Calculated properties

Formula & System & Theory & Mean length of the P atom's bonds to the host (in the sixth atomic layer) [Å] & Mean length of the P atom's bonds to the host (in the ninth atomic layer) [Å] & Mean length of the P atom's bonds to the host (in the top atomic layer, without that site's Br) [Å] \\
\hline
Br-passivated Si(001)-(2×1) & neutral P atom on Si's site, surface supercell of 2.36 nm² & r²SCAN+rVV10 & 2.34 & 2.34 & 2.31 \\